First-principles data

DFT-r2SCAN run on clinopyroxene MgCaGe₂O₆, at a temperature of 300 K finished: lattice thermal conductivity κL of an individual 100 nm crystallite along the a axis = 3.7 W/(m K), lattice contribution to the thermal conductivity along b within one grain of size 100 nm = 3.2 W/(m K), phonon thermal conductivity in the c direction inside one 100 nm grain = 5.5 W/(m K)
HSE06 with spin–orbit coupling run on Mg3Al14O24 in Cm, holes (remark: The holes are so heavy that they may hop rather than move in bands, which the calculation assumes) finished: thermopower at 900 K for a doping level of 1e+18 cm⁻³ = 756 uV/K, thermopower at 900 K for a doping level of 1e+19 cm⁻³ = 558 uV/K, thermopower at 900 K for a doping level of 1e+20 cm⁻³ = 358 uV/K, thermopower at 900 K for a doping level of 1e+21 cm⁻³ = 150 uV/K
r2SCAN+U run on SnFeLaSrO₆ in Pc, at a temperature of 300 K finished: lattice thermal conductivity κL = 4.2 W/(m K), isotope-pure lattice thermal conductivity (LTC) = 4.2 W/(m K), lattice thermal conductivity including grain-boundary scattering (100 nm grains) = 2.7 W/(m K), lattice thermal diffusivity = 1.6 mm²/s, CV per unit volume = 2.64 MJ/(m³ K), heat-capacity-weighted relative anharmonic linewidth (% of phonon frequency) = 2.8
DFT-r2SCAN run on Y5Si3 in P63/mcm finished: free-carrier plasma frequency = 1.7 eV, ⟨v_F²⟩^(1/2) = 0.23 ×10⁶ m/s, spin-summed density of states at the Fermi energy = 0.52 per eV per atom, λep = 0.30, transport EPC parameter = 0.36, phonon energy at which the cumulative transport electron-phonon coupling reaches half its total = 14 meV